First-principles data

[r2SCAN+rVV10] CsScO2 (space group Cmce): volumetric mass density = 4.03 g/cc, decomposition energy ΔE_d (compound minus competing phases) = 66 meV per atom, atomisation energy per atom = 5.58 eV per atom
[r2SCAN] zircon-type lutetium phosphate (space group I41/amd): volumetric mass density = 6.49 g/cc, decomposition energy ΔE_d (compound minus competing phases) = -180 meV per atom, atomisation energy per atom = 6.41 eV per atom; vs lab value: density 6.53 g/cm³
[r2SCAN] Li4MgZn12Al12 (space group I-43m): volumetric mass density = 4.34 g/cc, atomisation energy per atom = 2.48 eV per atom, DOS at the Fermi level = 0.195 per eV per atom
[r2SCAN+rVV10] chalcopyrite silver gallium telluride: volumetric mass density = 5.96 g/cc, decomposition energy ΔE_d (compound minus competing phases) = -25 meV per atom, atomisation energy per atom = 3.10 eV per atom; vs lab value: density 5.96 g/cm³ (chalcopyrite), cohesive energy 2.81 eV per atom (heat of atomization)
[r2SCAN] Sc2WC2N (space group P63/mmc): volumetric mass density = 7.74 g/cc, decomposition energy ΔE_d (compound minus competing phases) = 20 meV per atom, atomisation energy per atom = 7.03 eV per atom, DOS at the Fermi level = 0.53 per eV per atom
[r2SCAN] cubic gallium arsenide: volumetric mass density = 5.28 g/cc, decomposition energy ΔE_d (compound minus competing phases) = -453 meV per atom; vs lab value: density 5.316 g/cm³ (zincblende, 300 K)
[r2SCAN] johachidolite (CaAlB3O7): volumetric mass density = 3.45 g/cc, decomposition energy ΔE_d (compound minus competing phases) = -5 meV per atom, atomisation energy per atom = 6.63 eV per atom; vs lab value: density 3.44 g/cm³ (johachidolite)
[r2SCAN] Ba3Pd2S (space group Cmmm): volumetric mass density = 5.63 g/cc, decomposition energy ΔE_d (compound minus competing phases) = 50 meV per atom, atomisation energy per atom = 4.03 eV per atom, DOS at the Fermi level = 0.17 per eV per atom
[r2SCAN] Mg3Cd5SbN (space group P3m1): volumetric mass density = 6.70 g/cc, decomposition energy ΔE_d (compound minus competing phases) = 50 meV per atom, atomisation energy per atom = 2.11 eV per atom, DOS at the Fermi level = 0.15 per eV per atom
[r2SCAN] Mg4GeP4 (space group P-43m): volumetric mass density = 2.48 g/cc, decomposition energy ΔE_d (compound minus competing phases) = 304 meV per atom, atomisation energy per atom = 3.03 eV per atom, DOS at the Fermi level = 0.19 per eV per atom
[r2SCAN] PaCuC2 (space group P4/nmm): volumetric mass density = 11.11 g/cc, atomisation energy per atom = 6.56 eV per atom, DOS at the Fermi level = 0.292 per eV per atom
[r2SCAN] Ga6O3N4 (space group Imm2): volumetric mass density = 5.34 g/cc, decomposition energy ΔE_d (compound minus competing phases) = 67 meV per atom, atomisation energy per atom = 4.58 eV per atom